[PW91] yttrium monoaluminate (I4/mcm) (remark: doubtful): hole mass (harmonic mean over directions) = 1.014 m_e
[GGA-PBE] LiC (Immm), -0.75% biaxial strain in the (100) plane: hole mass (harmonic mean over directions) = 1.828 m_e, energy relative to the unstrained cell = 0.677 meV/atom, mean in-plane stress, positive in tension = -1.040 GPa
[r²SCAN] InGa3Se4 (P3m1), on the lattice of InGa3S4: hole mass (harmonic mean over directions) = 0.343 m_e
[r²SCAN] SnGeSeTe (R3m) (remark: doubtful): hole mass (harmonic mean over directions) = 0.145 m_e
[GGA-PBE] GeSn2N4 (Pm) (remark: doubtful: the gap is so narrow that the bands may be inverted): hole mass (harmonic mean over directions) = 1.522 m_e
[RPBE] InGaAlP₃ (P3m1): hole mass (harmonic mean over directions) = 0.241 m_e
[r²SCAN+rVV10] 1T-hafnium(IV) selenide, shear strain of +2.4% between the [112̄0] and [0001] directions: hole mass (harmonic mean over directions) = 0.370 m_e
[GLLB-SC] SiPCl (P1), -1.6% uniaxial deformation along [001]: hole mass (harmonic mean over directions) = 0.510 m_e
[GGA-PBE] LaYAl2O6 (I-42m), -1.5% biaxial strain in the (001) plane (remark: doubtful): hole mass (harmonic mean over directions) = 1.001 m_e
[GGA-PBEsol] Ag₃Cu₅O₄ (Cm), -0.8% uniaxial deformation along [001]: hole mass (harmonic mean over directions) = 0.838 m_e, energy relative to the unstrained cell = 0.051 meV/atom, uniaxial stress, positive in tension = -0.153 GPa
[r²SCAN] scheelite-type silver pertechnetate (I4₁/a), +2% uniaxial deformation along [001]: hole mass (harmonic mean over directions) = 2.222 m_e, energy relative to the unstrained cell = 0.465 meV/atom, uniaxial stress, positive in tension = 0.563 GPa
[GGA-PBEsol] W₃MoO₁₂ (P4mm), pressurized to 8 GPa (remark: doubtful): hole mass (harmonic mean over directions) = 1.607 m_e
[GLLB-SC] OsSb2 (Pnnm), +2% uniaxial strain along [100], other dimensions held: hole mass (harmonic mean over directions) = 0.375 m_e
[DFT-LDA] Mg₄SSeTe₂ (Amm2): hole mass (harmonic mean over directions) = 0.406 m_e, energy relative to the Pmm2 order = 1.916 meV/atom
[GGA-PBE] h-BN (P63/mmc), at 1.5 GPa (remark: doubtful): hole mass (harmonic mean over directions) = 0.919 m_e
[PBE+D3(BJ)] AlBN₂ (P6̄m2), pressurized to 1 GPa (remark: doubtful): hole mass (harmonic mean over directions) = 1.863 m_e
[PBE+D3(BJ)] Cs2Au2Br5Cl (Fmm2): hole mass (harmonic mean over directions) = 0.268 m_e
[r²SCAN] HfSiO4 (P2), -2.25% uniaxial strain along [010] (remark: doubtful): hole mass (harmonic mean over directions) = 3.303 m_e
[revTPSS] titanium orthosilicate (P2), +3.6% biaxial strain parallel to (001), zero out-of-plane strain (remark: doubtful): hole mass (harmonic mean over directions) = 2.551 m_e
[GGA-PBE] K₂TaNbO₆ (R3m) (remark: doubtful): hole mass (harmonic mean over directions) = 1.687 m_e
[PBE+D3] NaGe₃P₃ (Pmc2₁), -3% (001) biaxial strain: hole mass (harmonic mean over directions) = 0.833 m_e
[GLLB-SC] cubic perovskite caesium cadmium fluoride (Pm3̄m), +3.6% uniaxial deformation along [001] (remark: doubtful): hole mass (harmonic mean over directions) = 1.135 m_e
[GGA-PBEsol] Pb₂HfSnO₆ (I4mm): hole mass (harmonic mean over directions) = 0.647 m_e
[GGA-PBEsol] gallium orthovanadate (Cmmm): hole mass (harmonic mean over directions) = 1.774 m_e